First-principles data

[HISS] beta-trisilicon tetranitride, C–H complex (C_{N}–Hᵢ), at the N site with 3 Si neighbors (average distance 1.74 Å), spin moment 1 μB in the -1 charge state and 0 μB in the -2 charge state, with the -2 charge state in a metastable structure (remark: one charge is never the lowest (negative U); the pair isn't bound at some charges; such values missed their lab check): ΔE_rel at q = -1, initial geometry q = -2 = 2.09 eV, electron–phonon coupling strength (Huang–Rhys factor) in charge state -1, from the geometry of charge state -2 = 41, 1D effective phonon energy ħΩ, charge -1, -1/-2 CCD = 48 meV, ΔE_rel at q = -2, initial geometry q = -1 = 1.53 eV, electron–phonon coupling strength (Huang–Rhys factor) in charge state -2, from the geometry of charge state -1 = 27, 1D effective phonon energy ħΩ, charge -2, -1/-2 CCD = 53 meV
[DFT-HSE06] P replacing one Si atom near the interface of the Si₄O₅N₂/Si(001) stack after H addition, Si side of interface 1, d = 3.5 Å (remark: one site in one model; shallow levels aren't counted; its depth differs with its charge): equilibrium trap charge state with E_F at E_v of Si = 2 e, thermodynamically stable charge state for E_F at the Si CBM = 0.00 e
[rev-vdW-DF2] surface step BH₃* + Cl* → BH₂* + HCl* on an Mo(321) slab carrying 7.2 preadsorbed Cl atoms per nm², cell cross-section 1.11 nm^2 (remark: not checked against measurements; the layer rearranges into a higher form than its reference, and a lower one may exist): reaction energy relative to isolated adsorbed species, without coadsorbate interactions = 1.54 eV
[DFT-r2SCAN] diffusion of the pair of substitutional Ti and a vacancy on Si sites along the Σ11 (113)[1-10] symmetric tilt grain boundary in fluorite NiSi2 (remark: not checked against measurements): segregation energy referenced to the identical defect in bulk NiSi₂ (negative values favor segregation) = -1.63 eV
[harmonic transition-state theory on r²SCAN+rVV10//rev-vdW-DF2] the reaction CH3OH* → CH2OH* + H* on Ru(0001) precovered with 1.9 chd per nm², 1.59 nm² cell, chd: 1,3-cyclohexadiene (remark: the same calculation in rev-vdW-DF2 missed its lab check on clean surfaces' barriers): log10 of the forward rate constant in s⁻¹ at 200 °C = 4.2, log10 of the forward rate constant in s⁻¹ at 300 °C = 5.6, log10 of the forward rate constant in s⁻¹ at 400 °C = 6.5, log10 of the reverse reaction rate per site in s⁻¹ at unit coverages and 300 °C = 2.5
[ωB97M-V/SMD//B3LYP-D4] oxidative reaction of H₂O₂ with the Si–H bond of the silicon model cluster Si(SiH₃)₃–H in aqueous medium, +4 explicit H2O, 1 M etchant, 1-step oxidation, alternative to the lowest route found (remark: this method missed its lab check): Gibbs free energy of activation ΔG‡ at 25 °C for the greatest climb from the reactants or any previously reached minimum = 146.2 kJ mol⁻¹
[DFT-HSE06] an O vacancy near the interface of monoclinic ZrO2(001) on amorphous SiO2, 0.2 Å into the monoclinic ZrO2 from interface 1, total charge 0, reaction: the O vacancy + H2 → 2 H on its cations (remark: one path at one site in one model; not checked against measurements): ΔE_IS vs. neutral site + H₂(g) = 0.01 eV, TS energy referenced to the separated reactants, neutral site and gas-phase H₂ = 0.71 eV, energy change from the isolated neutral site and gaseous H₂ to the final state = -0.95 eV
[HSE06 ΔSCF on r²SCAN+rVV10 geometries] amorphous InGaZnO₄ bearing 6.9 OH groups per square nanometer, Cl atom (in Cl3HOTa; bonded to Ta) of the adsorbed product of the step O-TaCl4* + H2O → O-TaCl3(OH)* + HCl (earlier: TaCl5 binds at O-H and loses Cl as HCl), at a coverage of 0.86/nm² (remark: not checked against measurements; one small patch, and a learned potential made the glass; the surface is metastable, as it has a lower form; the product may have lower forms): Cl 2p3/2 chemical shift referenced to gas-phase TaCl₅, mean of 5 Cl bonded to Ta = -1.88 eV
[HISS] antiferrodistortive strontium titanium oxide, missing Ti atom, total magnetization (μB): 0 for q = -2, 1 for q = -3, metastable minimum for q = -2 (remark: one charge is never the lowest (negative U); one vibration describes it poorly; depends on the cell's size; may include a distortion of the host itself; such barriers missed their lab check, and real ones can be far lower): classical h⁺ capture barrier (CCD curve crossing, q_initial = -3) = 0.38 eV
[optB88-vdW//rev-vdW-DF2] reaction Ru(CH3C(O)CHC(CH2)O)(acac)(CO)2* → Ru(acac)(CO)2* + CH3C(O)CHC(CH2)O* on Al/Ru-terminated RuAl(110), acac: acetylacetonate (remark: this method puts whole depositions too far uphill): reaction energy relative to isolated adsorbed species, without coadsorbate interactions = -0.58 eV
[r²SCAN ΔSCF on HSE06 geometries] amorphous InGaZnO₄ capped with amorphous SiO₂ (model no. 2), Si atom (bonded to 4 O at 1.58 to 1.77 Å; 3.1 Å from the defect's centre; 5.5 Å into the amorphous SiO2 from the interface) at an O vacancy with added H (charge +3; 4.6 Å into the amorphous SiO2 from the interface) in a stack (remark: atoms' shifts narrowly missed their lab check; one small model of the interface; includes a wider rearrangement of the stack; atoms move off their sites; the passivant doesn't stay bonded at the defect; the frozen core made Si's shifts 12% too large in test molecules): change in the same atom's Si 2p binding energy on introducing the defect = 2.42 eV
[RPBE//rev-vdW-DF2] HI on EtCp-precovered Ir(111) (1.9 EtCp/nm²), cell cross-section 1.61 nm^2 (remark: the same calculation in rev-vdW-DF2 missed its lab check on clean surfaces): adsorption energy E_ads (negative = bound) = -0.08 eV
[LC-ωPBE-D3(BJ)/SMD//B3LYP-D4] Si-N bond breaking by H2O, with assistance from NH₃, in the water-solvated Si(CH₂SiH₃)(OH)₂-NHSiH₃ cluster model of SiCN, 3 added explicit waters, c(etchant) = 1 mol/L, along the associative path (remark: this method missed its lab check; ωB97M-V's Si-N barriers are far below those from measured etch rates): Gibbs free energy of activation ΔG‡ at 25 °C for the greatest climb from the reactants or any previously reached minimum = 72.1 kJ mol⁻¹, decadic logarithm of the Eyring–Polanyi rate per bond in s⁻¹ at 25 °C with etchant at 1 mol dm⁻³ = 0.2
[DFT-HSE06] m-zirconium oxide, C–C complex (C_{O}–C_{O}), charge +1, spin 1/2, on the O site with 3 Zr at a mean 2.09 Å and the O site with 3 Zr at a mean 2.09 Å, about C1 symmetry, nucleus: Zr with 5 O at 2.09 to 2.20 Å and 2 C at 2.24 to 2.33 Å, 2.33 Å from the atom with the most spin (remark: not checked against measurements): ⁹¹Zr quadrupole coupling constant C_Q = 32.6 MHz, EFG asymmetry (V_xx − V_yy)/V_zz = 0.41
[rev-vdW-DF2] bilayer of H-WSTe (Te-W-S from the bottom) on H-WSTe (S-W-Te from the bottom) sliding from AbA BcB to AbA CaC stacking, anion positions in capital letters, lowest atomic plane first (remark: the same calculation in r2SCAN+rVV10 missed its lab check; sensitive to the choice of valence shells): shear domain wall width (Frenkel-Kontorova model) = 4.35 nm
[r²SCAN+rVV10] amorphous SiO₂ with 4.1 OH groups per square nanometer, reaction O-H* + O-SiF3* → (O)2SiF2* + HF (later ligand exchange; following O-H* + SiF4 → O-SiF3* + HF; the grafted Si is bonded to one O of the surface), periodic surface cell, 1.45 nm² (remark: not checked against measurements; one patch of a glass that a learned potential made): E_rxn to fully separated products = 0.81 eV, reaction energy with products still adsorbed = 0.38 eV, ΔE_des of the gaseous product = 0.43 eV